PBEsol run on Zn-Ag-Al compound Zn3Ag5Al4 (space group Cm) finished: formation energy per atom = -0.08 eV atom⁻¹
PET-OMat-S (machine-learned potential) run on HfNbN2 (space group Pmmn) finished: formation energy per atom = -1.40 eV atom⁻¹
optPBE-vdW run on Sn2Ge4Si3C3 (space group Cm) finished: formation energy per atom = 0.59 eV atom⁻¹
PBEsol run on Rb2InBiIBr5 (space group P1) finished: formation energy per atom = -1.24 eV atom⁻¹
PBEsol run on Pd-Au-Cu compound Pd2AuCu2 (space group C2/m) finished: formation energy per atom = -0.10 eV atom⁻¹
PBEsol run on ordered PbS0.2Se0.4Te0.4 (space group I4mm) finished: formation energy per atom = -0.44 eV atom⁻¹
mBEEF run on ordered LaW2Si0.5Ge1.5C (space group I4mm) finished: formation energy per atom = -0.32 eV atom⁻¹
PBEsol run on SrLaGe4 (space group I-4m2) finished: formation energy per atom = -0.62 eV atom⁻¹
r²SCAN+D3(BJ) run on strontium scandium gold oxide (Sr2ScAuO6) (space group Fm-3m) finished: formation energy per atom = -2.37 eV atom⁻¹
HSE06 run on Ti-Mo-Al compound Ti2MoAl (space group P42/mmc) finished: formation energy per atom = -0.17 eV atom⁻¹
optB88-vdW run on hafnium zirconium titanium sulfide (HfZrTiS6) (space group P312) finished: formation energy per atom = -1.77 eV atom⁻¹
TM run on WSnS2Te2 (space group C2) (remark: doubtful: it includes the strain energy of another functional's geometry) finished: formation energy per atom = -0.10 eV atom⁻¹
HSE06 run on Hf-Ru-Co compound Hf4RuCo (space group I422) finished: formation energy per atom = -0.27 eV atom⁻¹
PET-OMat-S (machine-learned potential) run on NiS2 (space group Pnnm) finished: formation energy per atom = -0.26 eV atom⁻¹; vs experiment: NiS2 (Pa-3): formation enthalpy = -131.4 kJ/mol (298 K)
PET-OMat-S (machine-learned potential) run on lanthanum zinc silicide (LaZn4Si3) (space group P4/mmm) finished: formation energy per atom = -0.24 eV atom⁻¹
LDA run on cesium copper carbide (CsCuC2) (space group P42/mmc) (remark: doubtful: it includes the strain energy of another functional's geometry) finished: formation energy per atom = 0.41 eV atom⁻¹
HSE06 run on lutetium titanium silicide (LuTiSi) (space group P4/nmm) finished: formation energy per atom = -0.73 eV atom⁻¹
PBEsol run on ordered In0.5Ga0.25Al0.25Sb0.25P0.75 (space group Pm) finished: formation energy per atom = -0.25 eV atom⁻¹
WC run on yttrium indium sulfide (Y3InS6) (space group R3) finished: formation energy per atom = -1.73 eV atom⁻¹
rev-vdW-DF2 run on ordered TiSSe0.5Te0.5 (space group P3m1) finished: formation energy per atom = -1.24 eV atom⁻¹
LDA run on Zr6AuAg (space group Pm-3) finished: formation energy per atom = -0.25 eV atom⁻¹
vdW-DF3-opt2 run on Ag-Cu compound AgCu (space group P63/mmc) (remark: doubtful: it includes the strain energy of another functional's geometry) finished: formation energy per atom = 0.35 eV atom⁻¹
PBEsol run on Ni-Mg-In-Sn compound Ni4Mg2In5Sn (space group P-42m) finished: formation energy per atom = -0.15 eV atom⁻¹
HSE06 run on Ge2In2S5 (space group P-3m1) (remark: doubtful: it includes the strain energy of another functional's geometry) finished: formation energy per atom = -0.39 eV atom⁻¹